{"formula": "4H-carborundum", "case": "S-for-C substitution paired with interstitial O (S_C–O_i), lowest-energy configuration for each charge state", "xc": "DFT (r2SCAN)", "remark": "not checked against measurements", "relaxation volume in charge state 0 [Å^3]": 18.3, "dE_f/dε for biaxial strain in the (001) plane, tension positive, q = 0 [meV/%]": -482, "dE_f/dε for uniaxial stress ∥ [100] (ε > 0 in tension, q = 0, min. over orientations) [meV/%]": -207, "maximum ∂E_form/∂ε over orientations, uniaxial tension along [100] with lateral relaxation, charge state 0 [meV/%]": -165}